Computed values

Crystal	System	Functional	Remark	Result
clean Mo(110)	reaction Mo(cht)(CO)3 → Mo(cht)(CO)2* + CO* (Mo(cht)(CO)3 = tricarbonyl(cycloheptatriene)molybdenum) at a full inhibitor layer of 3-hexyne (bound by hexyne → C6H9* + ½ H2; 3.3 per nm²), less one molecule per cell,, 1.54 nm² cell, gas at 10 Pa	transition-state theory on rev-vdW-DF2//r²SCAN+rVV10	not checked against measurements; a spectator ligand has slipped on or left its metal; from a constrained structure, not a true saddle; with estimated vibrations	log10 of the back-reaction rate constant in s⁻¹ at 250 °C 6.6; log10 of the reaction probability per surface collision at 250 °C 0.0
bare TiN(100) surface	reaction MoCl5 → MoCl4* + Cl* at a full inhibitor layer of acetylacetone (enol) (bound by Hacac → C5H7O2* + ½ H2; 3.4 per nm²), 1.78 nm² cell, gas at 10 Pa	transition-state theory on optB88-vdW//r²SCAN+rVV10	not checked against measurements; a product has no bond to the surface, and might desorb; each molecule is taken to wait as the bound ion; with estimated vibrations	log10 of the back-reaction rate constant in s⁻¹ at 400 °C 5.1
amorphous HfO2 with 6.7 OH per nm²	reaction O-H* + Hf(OtBu)4 → O-Hf(OtBu)3* + tBuOH (Hf(OtBu)4 = tetrakis(tert-butoxo)hafnium) at a full inhibitor layer of butylphosphonic acid (bound by BuPO3H2 + OH* → PC4H10O3* + H2O; 3.3 per nm²), less one molecule per cell,, 1.19 nm² cell, gas at 10 Pa	transition-state theory on r²SCAN+rVV10	not checked against measurements; a surface atom is drawn up, over an unknown barrier; an unconfirmed saddle; one patch of a glass that a learned potential made; with estimated vibrations	log10 of the back-reaction rate constant in s⁻¹ at 250 °C 11.7; log10 of the reaction probability per surface collision at 250 °C -6.9
clean W(110)	reaction MoO2Cl2 → MoOCl2* + O* at a full inhibitor layer of butanal (bound by butanal → C4H7O* + ½ H2; 4.0 per nm²), 1.48 nm² cell, gas at 10 Pa	transition-state theory on r²SCAN+rVV10	not checked against measurements; the inhibitors move aside, over an unknown barrier; with estimated vibrations	log10 of the back-reaction rate constant in s⁻¹ at 400 °C 12.0; log10 of the forward rate per site in s⁻¹ at 400 °C, ignoring the reverse reaction 4.2
SiOCH model surface of methylated a-SiO2 (2.8 Si-CH3/nm², 1.4 OH/nm²)	reaction O-H* + Ru(acac)3 → O-Ru(acac)2* + Hacac (Ru(acac)3 = tris(acetylacetonato)ruthenium) at a full inhibitor layer of acetic acid (bound by AcOH + OH* → C2H3O2* + H2O; 0.7 per nm²), 1.45 nm² cell, gas at 10 Pa	transition-state theory on r²SCAN+rVV10	not checked against measurements; one patch of a glass that a learned potential made; the slab may have a lower form; with estimated vibrations	log10 of the back-reaction rate constant in s⁻¹ at 250 °C 2.1; Arrhenius-form activation energy for release of the gaseous product from the surface at 250 °C 1.24 eV; log10(A_des / s⁻¹) for the gaseous product at 250 °C 17.8; log10 k_des (k_des in s⁻¹) for the gaseous product at 250 °C 5.9; log10 of the reaction probability per surface collision at 250 °C -22.5
amorphous Al2O3 with 7.2×10¹⁴ OH/cm²	reaction O-H* + SiCl4 → O-SiCl3* + HCl, 1.11 nm² cell, gas at 10 Pa	transition-state theory on rev-vdW-DF2//r²SCAN+rVV10	this method missed its lab check on sticking probabilities; a higher saddle may lie on the way; one patch of a glass that a learned potential made; other bonds change too; the slab has a lower form	log10 of the back-reaction rate constant in s⁻¹ at 250 °C 2.9; log10 of the reaction probability per surface collision at 250 °C -0.7
clean Cu(111)	reaction RuO4 → RuO4* (between the inhibitors) at a full inhibitor layer of aniline (bound by aniline → C6H6N* + ½ H2; 5.4 per nm²), less one molecule per cell,, 1.48 nm² cell, gas at 10 Pa	transition-state theory on optB88-vdW//r²SCAN+rVV10	not checked against measurements; from a constrained structure, not a true saddle; the top may be a constrained point on the way into the layer; with estimated vibrations	log10 of the back-reaction rate constant in s⁻¹ at 250 °C -15.1; log10 of the reaction probability per surface collision at 250 °C -8.6
amorphous Si3N4 with 4.3 NH2 and 4.3 NH per nm², carrying the product of Mo(C6H6)2 → Mo(C6H6)* + C6H6	reaction Mo(C6H6)* + H2 → MoH(C6H6·H)*, 1.16 nm² cell, gas at 10 Pa	transition-state theory on HSE06-D3(BJ)//r²SCAN+rVV10	not checked against measurements; a lower path may exist; its edge-sharing tetrahedra may be unusually reactive; its electronic state is in doubt; one patch of a glass that a learned potential made; the precursor's own reaction is doubtful; the slab has a lower form; with estimated vibrations	log10 of the back-reaction rate constant in s⁻¹ at 250 °C 7.3